Mo2Ru (space group I4/mmm), on the lattice of Ta2Ru; r2SCAN (remark: doubtful); product of resistivity and electron mean free path along the c direction: 7.093 10⁻¹⁶ Ω m²
SnNiNb (space group F-43m, #216), at 3 GPa; HSE06; lowest q = 0 optical phonon frequency ν_opt (minus sign if imaginary): 204.8 1/cm
ScHfIr2 (space group Cmmm); r2SCAN; electronic density of states near the Fermi level (within about 0.2 eV): 0.409 states/eV per atom; ⟨v_F⟩: 5.974 10⁵ m/s; direction-averaged Drude plasma frequency: 5.329 eV; direction-averaged ρλ: 12.62 10⁻¹⁶ Ω m²
Sn2Au2Ba (space group I4/mmm, #139), [110]–[001] shear strain: +4.5%; PBEsol (remark: without LO-TO splitting); highest optical phonon frequency at Γ: 143 1/cm
Rb3TeF (space group Pm-3m, #221), (001) in-plane biaxial strain of +2%; HSE06; calculated VBM–CBM gap: 2.79 eV
CaPb4Te5 (space group I4/mmm, #139); HSE06; lowest q = 0 optical phonon frequency ν_opt (minus sign if imaginary): 21.29 1/cm
strontium lutetium oxide (space group Fd-3m, #227); HSE06; calculated VBM–CBM gap: 4.91 eV
pyrite-type tin(IV) oxide (space group Pa-3, #205), +1% [111] uniaxial strain, lateral dimensions fixed; PET-MAD-S 1.6 (machine-learned potential); E_strain: 1.310 meV per atom; axial stress under uniaxial loading (tensile positive): 3.779 GPa
Zn2AsBr (space group I-42d, #122); r2SCAN; mean clamped-ion dielectric constant: 6.338; orientationally averaged refractive index in the long-wavelength limit: 2.518
PdLiKO2 (space group C2/m, #12); PBEsol; calculated VBM–CBM gap: 1.26 eV
Bi4Pt3NiLa4 (space group P-43m, #215); revTPSS (remark: doubtful: it includes the strain energy of another functional's geometry); ΔE_f: -0.88 eV per atom
titanium monosulphide (space group P63/mmc, #194), (10-10) in-plane biaxial strain of -0.8%; MACE-MPA-0 (machine-learned potential); E_strain: 2.039 meV per atom; mean in-plane stress σ_∥ (positive = tensile): -2.764 GPa
Sn2GeSe3 (space group P3m1, #156); SOGGA11 (remark: doubtful: differences from other cells or methods may come from unequal k-meshes, smearings or other settings); elastic stiffness c44: 63.78 GPa
B6As3PSb2 (space group P1, #1); PBEsol; Vickers hardness H_V from an empirical formula: 17.44 GPa; isotropic aggregate V_P: 7.270 km/s; aggregate shear-wave velocity V_S: 4.630 km/s; Θ_D (elastic): 621.6 K
WScO4 (space group Cmmm, #65); PBEsol; Θ_D (elastic): 522.5 K
Mg5Se2Te3 (space group I-4m2), -0.8% uniaxial strain along [001]; PBEsol; lowest q = 0 optical phonon frequency ν_opt (minus sign if imaginary): 38.04 1/cm; mean clamped-ion dielectric constant: 5.367; orientationally averaged refractive index in the long-wavelength limit: 2.317; n_e − n_o: 0.002